First-principles data

[r2SCAN meta-GGA] TlGa3Al2N6 (space group P3m1, No. 156): computed band gap = 0.32 eV
[HSE06 hybrid DFT] cesium strontium iodide (space group Cmcm, No. 63): computed band gap = 4.86 eV
[PBEsol+SOC] Mo3Co2Ni (space group P-6m2, No. 187): computed band gap = 0.00 eV
[HSE06 hybrid DFT] Ga4AsSb3 (space group P3m1), on the lattice of In4AsSb3: computed band gap = 0.00 eV [experiment: unstrained GaAs0.25Sb0.75 (alloy, F-43m): band gap = 0.68 eV (polycrystal, 300 K, optical)]
[HSE06+D3] O1-nickel(IV) oxide: computed band gap = 2.66 eV
[DFT (PBEsol)] InGa2BP3Sb (space group Amm2, No. 38): computed band gap = 0.56 eV
[r2SCAN meta-GGA] indium titanate (space group Cmcm, No. 63): computed band gap = 3.18 eV
[DD-r2SCANH+SOC] Li5InO4 (space group C2/m, No. 12): computed band gap = 4.69 eV
[rMS-RPBEl] W2NbSi6 (space group Fmmm): computed band gap = 0.00 eV
[DFT-LDA] NaHgSbS4 (space group I-4, No. 82): computed band gap = 1.48 eV
[HSE06 hybrid DFT] LaBiO2Se (space group I4mm, No. 107): computed band gap = 2.23 eV
[HSE06 hybrid DFT] Sc2NiP (space group Amm2, No. 38): computed band gap = 0.00 eV